Calculated properties

When CHfTi$_2$ (P6$_3$/mmc) is calculated with PBEsol+DMFT, the largest lasting moment of a d shell in the paramagnet is 0.021 μB, the largest instantaneous moment of a d shell is 1.552 μB and the mass enhancement of the quasiparticles is 1.082. When CoCuPt$_4$W$_2$ (P4/mmm) is calculated with DFT-PBEsol, the formation energy is 0.03 eV per atom. We ran PBEsol+D3(BJ) on C$_6$H$_2$B$_2$Cl$_2$S$_4$ (P$\bar{1}$) (at 2 GPa) (remark: doubtful) and found that its hole mass (harmonic mean over directions) is 0.891 m_e. We ran DFT-PBEsol on EuSe$_4$Ta (C2/c) and found that its volume is 24.7 Å³ per atom. We ran DFT-HSE06 on CdMg$_3$O$_4$ (R$\bar{3}$m) and found that its mean electron effective mass is 0.40 electron masses. We ran TASK on orthorhombic InS (Pnnm) and found that its hole mass (harmonic mean over directions) is 0.399 m_e. When IrNi$_6$ (R$\bar{3}$m) is calculated with DFT-PBEsol, the formation energy is 0.07 eV per atom. We ran DFT-r2SCAN on Ag$_2$MgZn (P4/mmm) (on the lattice of MgAg2Sn) (remark: doubtful) and found that its mean Fermi velocity is 12.06 10⁵ m/s. When Al$_5$GdNi$_2$ (Immm) is calculated with DFT-PBEsol, the volume is 16.1 Å³ per atom. When C$_{14}$H$_{24}$Sn$_2$ (C2/m) is calculated with r2SCAN+D3(BJ) (remark: doubtful: two programs disagree under rVV10), the mean electron effective mass is 2.34 electron masses. When Co$_2$PdPtSn$_2$ (P3m1) is calculated with PET-OMat-S (machine-learned potential), the volume is 15.9 Å³ per atom. When Sr3CaHg4O8 (Pm) is calculated with DFT-PBEsol, the hole mass (harmonic mean over directions) is 0.572 m_e. We ran DFT (LDA) on HoSCl (Pmmn) and found that its largest spin moment on one atom is 3.967 μB. When Co$_3$FeNi$_4$ (Cm) is calculated with DFT-r2SCAN, the net magnetic moment is 1.39 μB per atom. We ran SevenNet-0 (machine-learned potential) on Mg3HgAg2 (P4/mmm) and found that its elastic constant C44 is 20.37 GPa and its Poisson's ratio (Hill average) is 0.402. We ran DFT-PBEsol on KNaO$_6$Ta$_2$ (Amm2) and found that its shear modulus (Hill average) is 118.8 GPa, its Young's modulus (Hill average) is 298.6 GPa, its Poisson's ratio (Hill average) is 0.257, its longitudinal speed of sound in a polycrystal is 7.251 km/s and its transverse speed of sound in a polycrystal is 4.148 km/s.